First-principles data

According to r2SCAN+rVV10, SnGeSSe in Pm (+3% biaxial strain in the (001) plane) has a computed minimum direct band gap of 1.189 eV.
According to r2SCAN+rVV10, Sr2PtO2S2 in Imm2 (at 3 GPa) (remark: doubtful) has a density of states N(E) averaged over approximately EF ± 0.2 eV of 0.072 states/eV per atom.
At the DFT (PBE) level, cadmium mercury selenide (CdHgSe2) in P-4m2 shows a cell parameter a of 4.415 angstrom, a cell parameter along the c axis of 6.223 angstrom, a mass density of 6.446 g/cm^3 and a mean nearest-neighbour (NN) spacing of 2.695 angstrom.
According to r2SCAN meta-GGA, silver copper cobalt fluoride (AgCuCo2F6) in P2_1/m has a max. atomic spin moment ms of 2.740 μ_B.
According to DFT (PBE), goethite (HFeO2) has a CBM effective mass of 2.51 m₀.
At the PET-OMat-S (machine-learned potential) level, MgCdSe2 in P3m1 shows a GH of 15.89 GPa, a VRH Young's modulus of 42.53 GPa, an elastic constant C11 of 66.08 GPa, an elastic constant C12 of 35.60 GPa, an elastic constant C13 of 29.89 GPa and an elastic constant C33 of 71.53 GPa.
According to DFT (PBE), scandium tantalum sulfide (ScTaS2) in P-3m1 (+1.5% biaxial strain in the (11-20) plane) has a cell parameter a of 3.339 angstrom, a cell parameter along the c axis of 6.962 angstrom, a mass density of 7.272 g/cm^3, a mean nearest-neighbour (NN) spacing of 2.571 angstrom, a shortest Ta nearest-neighbour distance of 2.557 angstrom and a longest center-to-vertex distance in the Ta coordination polyhedron of 2.562 angstrom.
At the DFT (PBE) level, Sc2BiFeO6 in Cm shows a max. atomic spin moment ms of 3.934 μ_B.